DFT results

When the (100) surface of PtCoAl (I4mm) (6.9 Å film) is calculated with DFT-PBEsol, the average nearest-neighbour interatomic distance is 2.405 Å, the separation of the film's two opposite outermost atomic planes is 6.022 Å and the shortest interatomic distance is 2.215 Å.
When ordered W0.5Mo0.5Si2(1 1 0) surface (P4/mmm) (6.8 Å slab) is calculated with DFT (LDA), the average nearest-neighbour interatomic distance is 2.526 Å, the separation of the film's two opposite outermost atomic planes is 4.580 Å and the shortest interatomic distance is 2.491 Å.
We ran DFT-r2SCAN on perovskite BaZrS3(1 0 0) surface (7.1 Å slab) and found that its average nearest-neighbour interatomic distance is 2.568 Å, its separation of the film's two opposite outermost atomic planes is 6.294 Å and its shortest interatomic distance is 2.342 Å.
We ran DFT-PBE on Ti3CN2(0 0 1) surface (Immm) (4.5 Å slab) and found that its average nearest-neighbour interatomic distance is 2.083 Å, its separation of the film's two opposite outermost atomic planes is 2.971 Å and its shortest interatomic distance is 2.047 Å.
We ran DFT-PBEsol on the (110) surface of B2 HfCo (Pm-3m) (11.1 Å film) and found that its average nearest-neighbour interatomic distance is 2.599 Å, its separation of the film's two opposite outermost atomic planes is 8.805 Å and its shortest interatomic distance is 2.489 Å.
When TiPtSi2(0 1 0) surface (Pmc21) (13.3 Å slab) is calculated with DFT-PBE, the average nearest-neighbour interatomic distance is 2.494 Å, the separation of the film's two opposite outermost atomic planes is 11.84 Å and the shortest interatomic distance is 2.404 Å.
We ran DFT-PBE on Ga2NAs(11-20) surface (P3m1) (5.4 Å slab) and found that its average nearest-neighbour interatomic distance is 2.058 Å, its separation of the film's two opposite outermost atomic planes is 4.578 Å and its shortest interatomic distance is 1.883 Å.
We ran r2SCAN+D3(BJ) on a free-standing 2D crystal of TaSn3Se8 (C2/m) (1 layer thick) and found that its average nearest-neighbour interatomic distance is 2.646 Å, its height difference Δz between the highest and lowest atoms is 3.163 Å, its unit-cell edge length a is 6.639 Å and its lattice parameter b is 7.592 Å.
We ran DFT-PBEsol on TiWGe2Si2(1 1 0) surface (F222) (6.2 Å slab) and found that its average nearest-neighbour interatomic distance is 2.499 Å, its separation of the film's two opposite outermost atomic planes is 5.707 Å and its shortest interatomic distance is 2.447 Å.
We ran DFT (LDA) on RbFeMo2O8(10-10) surface (P-3m1) (4.9 Å slab) and found that its average nearest-neighbour interatomic distance is 1.780 Å, its separation of the film's two opposite outermost atomic planes is 3.142 Å and its shortest interatomic distance is 1.653 Å.
When a (0001) film of Al (about 12 Å thick, with Fe for the outermost Al) is calculated with DFT-PBE, the average nearest-neighbour interatomic distance is 2.602 Å, the height difference Δz between the highest and lowest atoms is 8.509 Å and the distance from a substituted site to the nearest host atom in the film is 2.542 Å.
We ran DFT-PBEsol on In2GaAl2As5(11-20) surface (R3m) (8.3 Å slab) and found that its average nearest-neighbour interatomic distance is 2.494 Å, its separation of the film's two opposite outermost atomic planes is 7.174 Å and its shortest interatomic distance is 2.427 Å.